When HfGeSe3 [Pnma] is calculated with r²SCAN+rVV10, the density ρ is 6.24 g/cm^3, the decomposition energy ΔEd (compound minus competing phases) is 14 meV atom⁻¹ and the E_coh per atom is 4.78 eV atom⁻¹.

When the thorium boride ThB12 [Fm-3m] is calculated with r2SCAN meta-GGA, the density ρ is 5.48 g/cm^3, the decomposition energy ΔEd (compound minus competing phases) is 27 meV atom⁻¹, the E_coh per atom is 6.43 eV atom⁻¹ and the DOS at the Fermi level is 0.12 per eV per atom.

We ran r2SCAN meta-GGA on Y4HfN5 [R-3m] and found that its density ρ is 7.22 g/cm^3, its decomposition energy ΔEd (compound minus competing phases) is 18 meV atom⁻¹, its E_coh per atom is 6.65 eV atom⁻¹ and its DOS at the Fermi level is 0.14 per eV per atom.

We ran r²SCAN+U on NiTeO4 [P2_1/c] and found that its density ρ is 6.29 g/cm^3 and its decomposition energy ΔEd (compound minus competing phases) is -55 meV atom⁻¹.

When Sr2(O2)F2 [C2/m] is calculated with r2SCAN meta-GGA, the density ρ is 4.38 g/cm^3, the decomposition energy ΔEd (compound minus competing phases) is 22 meV atom⁻¹ and the E_coh per atom is 4.98 eV atom⁻¹.

We ran r²SCAN+rVV10 on C6O2F4 [P2_1/c] and found that its density ρ is 2.18 g/cm^3, its decomposition energy ΔEd (compound minus competing phases) is 407 meV atom⁻¹ and its E_coh per atom is 5.39 eV atom⁻¹.

We ran r²SCAN+rVV10 on La9Bi5O5 [P4/n] and found that its density ρ is 7.56 g/cm^3, its decomposition energy ΔEd (compound minus competing phases) is -35 meV atom⁻¹, its E_coh per atom is 5.80 eV atom⁻¹ and its DOS at the Fermi level is 0.35 per eV per atom.

When the potassium niobium oxide KNb3O8 [Cmcm] is calculated with r2SCAN meta-GGA, the density ρ is 4.08 g/cm^3, the decomposition energy ΔEd (compound minus competing phases) is 4 meV atom⁻¹ and the E_coh per atom is 6.42 eV atom⁻¹.

We ran r2SCAN meta-GGA on the zirconium platinum antimonide Zr6PtSb2 [P-62m] and found that its density ρ is 8.26 g/cm^3, its decomposition energy ΔEd (compound minus competing phases) is -46 meV atom⁻¹, its E_coh per atom is 5.81 eV atom⁻¹ and its DOS at the Fermi level is 0.65 per eV per atom.

We ran r2SCAN meta-GGA on LuZn3N3 [P63/mmc] and found that its density ρ is 8.19 g/cm^3, its decomposition energy ΔEd (compound minus competing phases) is -33 meV atom⁻¹ and its E_coh per atom is 3.95 eV atom⁻¹.

We ran rev-vdW-DF2 on the iridium telluride IrTe2 [P-3m1] and found that its density ρ is 10.08 g/cm^3, its decomposition energy ΔEd (compound minus competing phases) is 25 meV atom⁻¹ and its DOS at the Fermi level is 0.61 per eV per atom. Experiment gives it a density of 10.3 g/cm³ (X-ray density).

We ran r2SCAN meta-GGA on the sodium indium sulfide NaInS2 [I-42d] and found that its density ρ is 3.16 g/cm^3, its decomposition energy ΔEd (compound minus competing phases) is 38 meV atom⁻¹ and its E_coh per atom is 3.41 eV atom⁻¹.